theta-alumina | DFT-PBE | magnetic moment per atom 0.00 Bohr magnetons per atom
BaSnMo2O6 (R3m) | DFT-r2SCAN (remark: the magnetic order is undecided) | magnetic moment per atom 0.05 Bohr magnetons per atom
tetragonal TiFe3Co4 (P4/mmm) | DFT-r2SCAN | magnetic moment per atom 1.90 Bohr magnetons per atom
Nb5CoRh2 (P-4m2) | DFT-PBE | magnetic moment per atom 0.00 Bohr magnetons per atom
cubic zinc indium sulfide | r²SCANh | magnetic moment per atom 0.00 Bohr magnetons per atom
tetragonal K2NbI4F2 (I4/mmm) | DFT-r2SCAN | magnetic moment per atom 0.00 Bohr magnetons per atom
tetragonal PaRuSbAs (P4/nmm) | DFT-PBE | magnetic moment per atom 0.00 Bohr magnetons per atom
cubic CaAl2O4 (monocalcium aluminate) (Fd-3m) | r²SCANh | magnetic moment per atom 0.00 Bohr magnetons per atom
monoclinic K3MoAsF5 (C2/m) | r²SCAN+U | magnetic moment per atom 0.00 Bohr magnetons per atom
tetragonal KLiS (P4/nmm) | r²SCANh | magnetic moment per atom 0.00 Bohr magnetons per atom
tetragonal Ac2ThN2H4 (I-4m2) | r²SCANh | magnetic moment per atom 0.00 Bohr magnetons per atom
tetragonal CsCd4As3 (P4/mmm) | DFT-r2SCAN | magnetic moment per atom 0.00 Bohr magnetons per atom